Computed values

r2SCAN gives an In atom (with a share of the trapped electrons; neighbours O at 2.08, 2.18, 2.21 and 2.27 Å; nearest metal Zn at 3.02 Å; 1.75 Å from the defect) at an O vacancy (charge 0; the missing O was bonded to 3 In; nearest metals In at 1.7 Å, In at 1.8 Å, In at 2.1 Å, Zn at 3.1 Å and In at 3.2 Å) in amorphous InGaZnO4 (remark: not checked against measurements; a learned potential made the glass; with the core hole its sign may differ) an In 1s XPS binding energy shift (initial-state approximation) referenced to the mean of all In sites in the defect-free film of 0.22 eV and an initial-state In 1s core-level shift (CLS) from the same atom's binding energy in the pristine structure of 0.37 eV.